First-principles data

[PBEsol+D3(BJ)] In₂BaO₄ (space group I4/mmm, tetragonal): lowest optical phonon at the zone centre (negative if imaginary) = 40.45 cm⁻¹
[r2SCAN+D3(BJ)] C₈H₁₂ (space group C2/c, monoclinic), at 2 GPa: lowest optical phonon at the zone centre (negative if imaginary) = 83.44 cm⁻¹
[SevenNet-0 (machine-learned potential)] CuPt₄CoW₂ (space group P4/mmm, tetragonal): lowest optical phonon at the zone centre (negative if imaginary) = 42.11 cm⁻¹
[DFT-HSE06] Sc2LiCu2 (space group I4/mmm): lowest optical phonon at the zone centre (negative if imaginary) = 106.8 cm⁻¹
[EAM (force field)] CoPt4Ni3 (space group I4/mmm): lowest optical phonon at the zone centre (negative if imaginary) = 78.53 cm⁻¹
[MACE-MPA-0 (machine-learned potential)] Nb₂Se₅ (space group Pmma, orthorhombic): lowest optical phonon at the zone centre (negative if imaginary) = -52.99 cm⁻¹
[PET-OMat-S (machine-learned potential)] Ni₉CoFeMn (space group P4mm, tetragonal): lowest optical phonon at the zone centre (negative if imaginary) = 110.7 cm⁻¹
[PET-OMat-S (machine-learned potential)] NiAg2Mn2O6 (space group R-3) (remark: not the ground state): lowest optical phonon at the zone centre (negative if imaginary) = 12.20 cm⁻¹
[MACE-MPA-0 (machine-learned potential)] CrNi6Si (space group P4/mmm): lowest optical phonon at the zone centre (negative if imaginary) = 135.2 cm⁻¹
[MACE-MPA-0 (machine-learned potential)] AlCrF₆ (space group Fm3̄m, cubic): lowest optical phonon at the zone centre (negative if imaginary) = -47.63 cm⁻¹
[DFT-PBEsol] ordered TiSe₀.₇₅S₀.₂₅ (space group C2, monoclinic): lowest optical phonon at the zone centre (negative if imaginary) = 149.8 cm⁻¹
[CHGNet 0.3.0+D3(BJ) (machine-learned potential)] C₄H₈I₄Sn (space group P4̄2₁c, tetragonal): lowest optical phonon at the zone centre (negative if imaginary) = -26.19 cm⁻¹
[SevenNet-0 (machine-learned potential)] Zr₃CO (space group R3̄, rhombohedral): lowest optical phonon at the zone centre (negative if imaginary) = 111.5 cm⁻¹
[PET-MAD-S 1.6+D3(BJ) (machine-learned potential)] C₁₀H₁₀Br₄N₂Pt (space group C2/m, monoclinic): lowest optical phonon at the zone centre (negative if imaginary) = 46.58 cm⁻¹
[SevenNet-0 (machine-learned potential)] In₂NiIr₂Nb₃Mg (space group Amm2, orthorhombic): lowest optical phonon at the zone centre (negative if imaginary) = 46.28 cm⁻¹
[SevenNet-l3i5 (machine-learned potential)] GaRhZr (space group P6₃/mmc, hexagonal): lowest optical phonon at the zone centre (negative if imaginary) = -46.15 cm⁻¹
[rVV10] C₁₂H₁₄N₂O₂Se₄ (space group P2₁/c, monoclinic): lowest optical phonon at the zone centre (negative if imaginary) = 29.82 cm⁻¹
[PET-OMat-S (machine-learned potential)] Sn₂AgNi₄Sb (space group I4/mmm, tetragonal): lowest optical phonon at the zone centre (negative if imaginary) = -91.94 cm⁻¹
[DFT-PBEsol] SnZn₃Rh₄ (space group I4/mmm, tetragonal): lowest optical phonon at the zone centre (negative if imaginary) = 119.0 cm⁻¹
[PET-OMat-S (machine-learned potential)] AlNaS₂ (space group I4̄2d, tetragonal): lowest optical phonon at the zone centre (negative if imaginary) = 92.04 cm⁻¹
[MACE-MPA-0 (machine-learned potential)] Al₄Rh₃Pt (space group Im3̄m, cubic): lowest optical phonon at the zone centre (negative if imaginary) = 90.77 cm⁻¹
[PET-MAD-S 1.6 (machine-learned potential)] TcCsCl₆ (space group R3̄m, rhombohedral): lowest optical phonon at the zone centre (negative if imaginary) = 23.77 cm⁻¹
[DFT-PBEsol] In₄SiC₄ (space group P6₃mc, hexagonal): lowest optical phonon at the zone centre (negative if imaginary) = 34.18 cm⁻¹
[DFT-r2SCAN] Ta6C (space group P-31m): lowest optical phonon at the zone centre (negative if imaginary) = 21.56 cm⁻¹